{"formula": "YLu", "sg": "P-6m2", "case": "1 + 1 superlattice", "xc": "AM05", "DOS within ~0.4 eV of E_F [states/eV per atom]": 1.632}
{"formula": "cubic Al2Ir", "sg": "Fm-3m", "xc": "BEEF-vdW", "DOS within ~0.4 eV of E_F [states/eV per atom]": 0.429}
{"formula": "orthorhombic SnNi2Co2U", "sg": "Imm2", "case": "(1+1) SL", "xc": "OFR2", "DOS within ~0.4 eV of E_F [states/eV per atom]": 1.511}
{"formula": "tetragonal Sn2AuPdCu2", "sg": "P4/nmm", "case": "(2+2) SL", "xc": "r2SCAN meta-GGA", "DOS within ~0.4 eV of E_F [states/eV per atom]": 0.322}